First-principles data

1. As2SeS2, sheet, under an in-plane biaxial strain of +1%: PBE average nearest-neighbor distance 2.317 Å, thickness d from the bottommost to the topmost atom 2.954 Å, smallest first-neighbour distance of sulfur 2.279 Å, longest center-to-vertex distance in the S coordination polyhedron 2.308 Å
2. Zr3Ag (Pm-3m), (001) biaxial strain, ε_∥ = -1.5%, ε_⊥ = 0: PBEsol average nearest-neighbor distance 3.026 Å, smallest first-neighbour distance of silver 3.026 Å, longest center-to-vertex distance in the Ag coordination polyhedron 3.049 Å
3. WAsBr, sheet, under an in-plane biaxial strain of +0.5%: PBEsol average nearest-neighbor distance 2.583 Å, thickness d from the bottommost to the topmost atom 3.929 Å, smallest first-neighbour distance of tungsten 2.561 Å, longest center-to-vertex distance in the W coordination polyhedron 3.112 Å
4. SnSi3O8 (C2/m), +3% shear strain between [100] and [010]: PBE average nearest-neighbor distance 1.810 Å, smallest first-neighbour distance of silicon 1.757 Å, longest center-to-vertex distance in the Si coordination polyhedron 1.907 Å
5. Sn2PtSe6 (P-3m1), +2.4% uniaxial strain along [11-20], other dimensions held: PBE+D3(BJ) average nearest-neighbor distance 2.660 Å, smallest first-neighbour distance of tin 2.719 Å, longest center-to-vertex distance in the Sn coordination polyhedron 2.751 Å
6. Ba2FeWO6 (Fm-3m), (001) biaxial strain, ε_∥ = +2%, ε_⊥ = 0: PBEsol average nearest-neighbor distance 2.155 Å, smallest first-neighbour distance of oxygen 1.952 Å, longest center-to-vertex distance in the O coordination polyhedron 2.160 Å
7. SbTiNbO6 (P-1), +1% biaxial strain in the (001) plane, other dimensions held: r2SCAN average nearest-neighbor distance 1.905 Å, smallest first-neighbour distance of titanium 1.785 Å, longest center-to-vertex distance in the Ti coordination polyhedron 2.216 Å
8. Ge4S5Te2Se, sheet: PBE average nearest-neighbor distance 2.490 Å, thickness d from the bottommost to the topmost atom 3.463 Å, unit-cell edge length a 3.492 Å, b 12.56 Å, average distance from the Ge site to its 6 nearest neighbors 2.561 Å